First-principles data

BEEF-vdW run on Zr6MoAg (space group C2/m), (100) surface, 9.3 Å film finished: vacuum work function = 4.03 eV
r²SCAN+rVV10 run on Ga2MnWO8 (space group Cmmm) finished: maximum local spin moment = 2.591 Bohr magnetons
GGA-PBEsol run on Ti2Nb2In, (010) slab, about 11 Å thick (on the ordered crystal's own axes), with Sn for the outermost In finished: net magnetization = 0.03 μ_B/atom
HSE06 hybrid DFT run on Ge2SnTe4 (space group C2/m), (110) surface, 7.7 Å film (remark: doubtful: it includes the strain energy of another functional's geometry) finished: surface energy = 0.16 J m-2
r²SCAN+rVV10 run on PdTe(11-20) slab (space group R3m), 16.6 Å film finished: vacuum work function = 4.96 eV
r²SCAN+rVV10 run on La2Ni2Ga(1 0 0) slab (space group C2/c), 13.6 Å film finished: vacuum work function = 2.44 eV
MACE-MPA-0 (machine-learned potential) run on Y6NiSb2 (space group P-62m), neutral Y interstitial (Y_i), 27-atom cell, from the pure elements finished: energy of formation = 2.23 eV
HSE03 run on TiRu3Al2, (010) film, about 13 Å thick ({110} on the underlying cubic axes) finished: calculated electronic band gap = 0.00 eV